wurtzite AlN (P63mc), Sr on Al's site, charge +2, spin 3/2, about Cs symmetry, nucleus: Al with 4 N at 1.87 to 1.92 Å, 1.92 Å from the atom with the most spin | DD-PBE0 on HSE06 geometries (remark: the ground state is unsure; the isotropic part lacks core polarization) | a_iso(²⁷Al) -8.77 MHz | ²⁷Al anisotropic hyperfine constant b (A∥ = a + 2b) 0.30 MHz